Calculated properties

With HSE06@PBE, we obtain for ordered Mg0.5Hg0.5S (space group R3m, rhombohedral) ((0001) biaxial strain, ε = +3%) a calculated E_gap of 1.54 eV. With PBEsol, we obtain for a nanosheet of In2 S4 Zn1 (biaxial strain ε_∥ = -2.4%) (remark: doubtful) an electron work function of 4.23 eV. Calculations on B4 Sc1 Ta1 (space group Pmmm, orthorhombic) with MS2 (remark: doubtful: it includes the strain energy of another functional's geometry) yield a ΔH_f of -0.88 eV atom⁻¹. Calculations on TeMoO6 (space group P4/mmm) (at 7.5 GPa) with SevenNet-l3i5 (machine-learned potential) yield a mean atomic volume of 13.6 Å^3/atom. Calculations on ordered Sc0.5Al0.5N (space group R3m, rhombohedral) with PBEsol (remark: without LO-TO splitting) yield an ω_max(Γ) of 686 cm-1. With LAK, we obtain for Co4PtGe (space group P-6m2) (on the lattice of Co4NiGe) a near-Fermi-level density of states (DOS, window half-width ≈ 0.2 eV) of 0.804 states/eV per atom, a spin polarization near E_F of -67.16 % and a highest spin magnetic moment among all atomic sites of 1.951 Bohr magnetons. Calculations on Mn1 Se1 Te1 Zn1 (space group R-3m, rhombohedral) (spin-restricted) with WC yield a calculated E_gap of 0.00 eV. With HSE06, we obtain for Cl3 La2 Mn2 N3 (space group P-6m2, hexagonal) (with the lattice vectors of In2Mn2N3Cl3) a highest spin magnetic moment among all atomic sites of 3.925 Bohr magnetons. With MACE-MPA-0 (machine-learned potential), we obtain for MnFe3N (space group P4/mmm) (+6.75% shear strain between [001] and [110]) a total energy per atom referenced to zero strain of 14.73 meV atom⁻¹ and a τ of 6.464 GPa. Calculations on cubic CsPbF3 (at a pressure of 2 GPa) with PBE yield an elastic constant C44 of 10.45 GPa, a Hill-averaged Poisson ratio of 0.335, a longitudinal sound speed in the polycrystalline material of 3.510 km/s, a v_t (polycrystal) of 1.749 km/s and a Debye temperature (elastic) of 207.1 K. With PBE, we obtain for Hg1 Mn1 Se2 (space group Cm, monoclinic) (+1% axial strain in the [001] direction) a maximum first-shell Mn–neighbour separation r_max of 2.576 angstrom and a mean lateral strain ε_lat of -0.352 %. With GW (G0W0@PBE), we obtain for macedonite (PbTiO3) ((001) biaxial strain, ε = +0.8%) a calculated E_gap of 3.39 eV.